DFT results

Calculations on an ordered alloy with Pb substituting for 1 of 16 Mo atoms in molybdenum [Im-3m] (Mo<sub>15</sub>Pb cell in Pm-3m, no net charge, uniaxial-stress tension in [100], other stress components zero) with RPBE yield a true tensile stress (at 15% tensile strain) of 18.4 GPa.